Computed values

Crystal; Symmetry; System; Method; Result
Sr2RuPt3Si4; P-4m2, tetragonal; -; PBEsol; volume 17.7 Å³ per atom
C16H11IO; P1; at 2 GPa; HSE06+D3(BJ); calculated band gap 2.62 eV
ZnPb4S3Se2; I4/mmm, tetragonal; -; r2SCAN; volume 26.9 Å³ per atom
Bi4Se7S; Cm, monoclinic; ε_[010] = -2.4%, uniaxial; r2SCAN+D3(BJ); "hole mass (harmonic mean over directions) 0.262 m_e; energy relative to the unstrained cell 3.185 meV/atom; uniaxial stress, positive in tension -1.531 GPa"